Computed values

Crystal  Symmetry  Method  Remark  Total energy with respect to the Pmma-ordered phase [meV/atom]
triclinic Zr$_2$NiSi  P-1, #2  vdW-DF2  doubtful: it includes the strain energy of another functional's geometry  -32.14
monoclinic ordered Sr$_{1.5}$Ca$_{1.5}$Zn  P2/m, #10  BEEF-vdW  doubtful: it includes the strain energy of another functional's geometry  -0.353
monoclinic Sc$_2$CoNiZn$_2$  C2/m, #12  WC  doubtful: it includes the strain energy of another functional's geometry  -4.600